Compound	Symmetry	Method	Result
monoclinic Sr2FeRuO6	P21/c	r2SCAN+U	density 5.88 g/cc; signed distance to the hull of all other phases (positive above) -60 meV/atom
rhombohedral ScZr3O3N3	R-3	r2SCAN	density 5.31 g/cc; signed distance to the hull of all other phases (positive above) 43 meV/atom; cohesive energy per atom 7.12 eV atom⁻¹
LiSbF6	R-3	r2SCAN	shear modulus μ 20 GPa; E 45 GPa
Zn2V2O7	P-1	a learned potential, harmonic, on a structure that the potential relaxed and DFT didn't	wavenumber of the lowest-lying q = 0 optical phonon computed with an ML potential (negative for an unstable mode) 85 cm⁻¹; MLIP highest zone-center phonon frequency without the non-analytical correction 981 cm⁻¹; lowest phonon frequency at cell-doubling wavevectors from a machine-learning potential (negative if imaginary) 58 cm⁻¹; frequency of the most unstable phonon mode with a machine-learned interatomic potential (negative, or 0 if all modes are stable) 0 cm⁻¹; maximum phonon frequency (machine-learning potential) 1021 cm⁻¹; mean phonon frequency ⟨ω⟩ (MLIP) 384 cm⁻¹
CaSc5Mn3	P2/m	r2SCAN	net magnetization 0.16 μ_B/atom
ZrTi3Mn8	P3m1	r2SCAN	E_f -0.14 eV atom⁻¹
orthorhombic V2RuSi6	Fddd	r2SCAN	density 5.48 g/cc; signed distance to the hull of all other phases (positive above) 47 meV/atom; cohesive energy per atom 5.30 eV atom⁻¹; N(EF) 0.09 per eV per atom
WMnB	Pnma	r2SCAN	shear modulus μ 203.6 GPa; E 501 GPa
triclinic PtSi2O6	P-1	r2SCAN+rVV10	V/N 12.3 Å³ per atom
monoclinic Li5Fe3Zr2Ti2O15	C2/c	HSE06	calculated direct gap Eg^dir 3.23 eV
monoclinic NaSbO3 (sodium antimonate)	C2/c	DD-RSH-CAM with spin-orbit coupling	calculated energy by which the lowest direct gap exceeds the band gap with the DD-RSH-CAM functional 0.10 eV
Y2Si5	Pmmn	PET-MAD, harmonic, on a structure that the potential relaxed and DFT didn't	wavenumber of the lowest-lying q = 0 optical phonon computed with an ML potential (negative for an unstable mode) -138 cm⁻¹; MLIP highest zone-center phonon frequency without the non-analytical correction 468 cm⁻¹; lowest phonon frequency at cell-doubling wavevectors from a machine-learning potential (negative if imaginary) -138 cm⁻¹; frequency of the most unstable phonon mode with a machine-learned interatomic potential (negative, or 0 if all modes are stable) -138 cm⁻¹; maximum phonon frequency (machine-learning potential) 468 cm⁻¹